{"formula": "corundum (Al₂O₃)", "case": "Si-for-Al substitution neighboring a native O interstitial, charge +1, C1 symmetry, atom: the defect's Si, with 6 O as neighbours", "xc": "r²SCAN", "highest local vibrational mode (LVM) frequency with only this atom allowed to move [cm⁻¹]": 743, "Einstein wavenumber along the intermediate principal axis (all other atoms fixed) [cm⁻¹]": 481, "ν̃_E (softest axis, all other atoms fixed) [cm⁻¹]": 474}
{"formula": "amorphous In-Ga-Zn oxide (In:Ga:Zn = 3:1:1)", "case": "O atom (bonded to 2 In and 1 Zn; 3.66 Å from the defect) at an O vacancy holding one H (charge -1; as H on metal; the missing O was bonded to 3 In and 1 Zn; nearest metals In at 2.0 Å, Zn at 2.2 Å, In at 2.3 Å, In at 2.3 Å and Ga at 3.0 Å)", "xc": "r²SCAN", "remark": "not checked against measurements; a learned potential made the glass; it may ionize in a larger cell; metals trap two of the electrons, and in HSE06 such forms are almost never as stable as charge +1; includes a lasting rearrangement of the glass; without the cell's charged background, about 0.2 eV higher per unit of positive charge; with the core hole its sign may differ", "initial-state O 1s core-level binding energy shift relative to the O average in the defect-free film [eV]": -0.13, "initial-state ΔBE(O 1s) vs. the same atom without the defect [eV]": -0.19}
{"formula": "SiMe3(NMe2) adsorbed on fluorinated rutile GeO2(110), with 5.6 terminal F and 5.6 bridging F per nm²", "case": "non-dissociative adsorption, θ = 0.93 nm⁻²", "xc": "r2SCAN+rVV10", "remark": "not checked against measurements; the gap nearly closes, so it's sensitive to the cell and method; depends on the slab's thickness", "binding energy to the surface (negative if bound) [eV]": -0.82}
{"formula": "a-In–Ga–Zn–O with cation ratio In:Ga:Zn = 5:1:3", "case": "O atom (bonded to 1 Ga and 3 Zn; 3.11 Å from the defect) at interstitial H (charge -1; as a hydroxyl; nearest metals Zn at 2.4 Å, Zn at 2.5 Å, In at 2.7 Å, In at 3.0 Å and Zn at 3.1 Å)", "xc": "r²SCAN", "remark": "such values missed their lab check; a learned potential made the glass; it may ionize in a larger cell; metals trap two of the electrons, and in HSE06 such forms are almost never as stable as charge +1", "C_Q(¹⁷O) [MHz]": -2.02, "asymmetry parameter of the nuclear quadrupole interaction": 0.86}
{"formula": "reaction SiH3N(CH3)2* → N(CH3)2* + SiH3* on Si-terminated NiSi2(111) precovered with 3.5 N(CH3)2 per nm²", "case": "cell cross-section 1.15 nm^2", "xc": "rev-vdW-DF2", "remark": "this method missed its lab check on clean surfaces' barriers; the layer rearranges into a higher form than its reference, and a lower one may exist; it binds differently on the clean surface; the clean surface's value is doubtful", "TS energy shift, covered minus clean surface, gas-referenced [eV]": 1.51}
{"formula": "AlRu", "sg": "Pm3̄m", "case": "platinum atoms randomly occupying ruthenium lattice sites, 24% of Ru sites, equivalent to 11.8 per 100 total lattice sites", "xc": "GGA-PBEsol", "closest Pt···Pt contact [angstrom]": 2.94, "closest Pt···Ru contact [angstrom]": 2.92, "closest Pt···Al contact [angstrom]": 2.55, "closest Ru···Ru contact [angstrom]": 2.94, "closest Ru···Al contact [angstrom]": 2.50, "closest Al···Al contact [angstrom]": 2.79}
{"formula": "Ge(100)-(2×1):H,SH with one of each on every dimer and all SH along the same edge of the row", "case": "Si atom (in SiH3; bonded to 3 H, and to S of the surface) of the adsorbed product of the step S-H* + SiH3(NiPr2) → S-SiH3* + HNiPr2, θ = 0.78 nm⁻²", "xc": "HSE06 ΔSCF on r2SCAN+rVV10 geometries", "remark": "its lab check passed, but had no case like this; the product may have lower forms", "EB(Si 2p3/2) (adsorbate-free surface E_vac = 0, calibrated to one experimental line) [eV]": 105.76}
{"formula": "a single Mg adatom at a B step (with a triangular microfacet) of Au(111)", "xc": "transition-state theory on PBEsol with r2SCAN+rVV10's prefactor", "remark": "the same calculation in r2SCAN+rVV10 missed its lab check on barriers; the prefactor is assumed, and may be tenfold off", "kex,down per path (T = 25 °C) [s⁻¹]": 1.7e+10, "kex,down per path (T = 100 °C) [s⁻¹]": 4.5e+10}
{"formula": "amorphous InGaO_x (In/Ga = 1/5)", "case": "O atom (bonded to 1 In and 2 Ga at 1.83 to 2.25 Å), quenched structure 6, no defects", "xc": "HSE06 on r2SCAN geometries", "remark": "such values missed their lab check; a learned potential made the glass", "C_Q(¹⁷O) [MHz]": -5.17}
{"formula": "atomic N adsorbed on Al-terminated D023-ZrAl3(110)", "xc": "RPBE//rev-vdW-DF2", "remark": "the same calculation in rev-vdW-DF2 missed its lab check", "energy of formation from NH₃(g) and H₂(g) [eV]": -0.11}
{"formula": "shorted PbZr₀.₅Ti₀.₅O₃-based FeCAP (P4mm phase, (001) orientation) with Ag(001) electrodes", "case": "16 cation planes thick, ending in (Zr,Ti)O2 below and PbO above, ordered alloy, fcc Ag strained to fit the film, single domain, at the top electrode", "xc": "PBEsol with a finer k-mesh on r2SCAN+rVV10 geometries", "remark": "the same calculation in r2SCAN+rVV10 missed its lab check; sensitive to the k-mesh; an interface reacted; a band edge may be pinned at the Fermi level; includes any change in the interface's bonding", "switching-induced shift of the electron injection barrier (P away from minus toward the electrode) [eV]": 0.31}
{"formula": "single rhenium adatom on a bare InP(110) surface", "case": "reacted surface configurations included", "xc": "r2SCAN+rVV10", "remark": "this method missed its lab check; it reacts with the surface, and a lower structure may well be missing", "−E_ads, relative to the free atom (positive for stable adsorption) [eV]": 4.57}
{"formula": "amorphous InZnO_x (In/Zn = 1/1)", "case": "O atom (bonded to 2 In and 2 Zn; 3.09 Å from the defect) at an O vacancy holding one H (charge -1; as H on metal; the missing O was bonded to 1 In and 2 Zn; nearest metals Zn at 1.7 Å, In at 1.9 Å, Zn at 2.0 Å, Zn at 3.1 Å and Zn at 3.4 Å)", "xc": "HSE06 on r2SCAN geometries", "remark": "such values missed their lab check; a learned potential made the glass; it may ionize in a larger cell; metals trap two of the electrons, and in HSE06 such forms are almost never as stable as charge +1", "C_Q(¹⁷O) [MHz]": 2.52}
{"formula": "α-cristobalite SiO2(101) with 4.9 single silanols per nm²", "case": "band of the O-H stretch of weakly hydrogen-bonded OH bonded to Si (the higher in wavenumber of 2 such; one mode per cell) at the reacting site after the step O-SiMe3* + BCl3 → O-BCl2* + SiMe3Cl (earlier: SiMe3(NMe2) binds at O-H and loses NMe2 as HNMe2), 1.6 nm² cell", "xc": "GGA-PBEsol", "remark": "the product may have lower forms", "mean bond length ⟨r⟩ of the stretching bonds [angstrom]": 0.975}
{"formula": "O-deficient site (V_O) with added F close to the a-HfO₂/a-InGaZn₄O₇ interface", "case": "0.2 Å into the a-HfO₂ from interface 1", "xc": "HSE", "remark": "one site in one model; the defect moves or rebonds away from this site; a lower structure may be missing; its depth differs with its charge; not checked against measurements", "EB, positive when bound, relative to interstitial F 4.1 Å deep in amorphous HfO₂, EF = E_VBM of amorphous InGaZn₄O₇ [eV]": 0.05, "binding energy versus interstitial F 4.1 Å into amorphous HfO₂, positive if bound, EF at the center of the a-InGaZn₄O₇ band gap [eV]": 0.05, "binding energy versus interstitial F 4.1 Å into amorphous HfO₂, positive if bound, n-type limit with EF at the a-InGaZn₄O₇ CBM [eV]": 0.05}
{"formula": "pristine Mo(110) after an uptake of 3.6 H atoms nm⁻²", "case": "recoil ejection of H from the surface, PKA: outermost H with 3 H–Mo bonds to the surface, direction: outward normal, cell: 0.84 nm², temperature: 0 K", "xc": "r2SCAN molecular dynamics", "remark": "not checked against measurements", "outward E_kin of H after escape (estimate for 3.306 eV recoil) [eV]": 0.08, "outward E_kin of H after escape (estimate for 4.779 eV recoil) [eV]": 1.57}